Simulation summary

[MACE-MPA-0 (machine-learned potential)] cubic TaAlPbSrO6 (space group F-43m) (remark: doubtful: the cell and its end members may not have kept one structure): energy of mixing ΔE_mix (reference states: Sr2AlTaO6 and Pb2AlTaO6, both in space group Fm-3m) = -4.902 meV/atom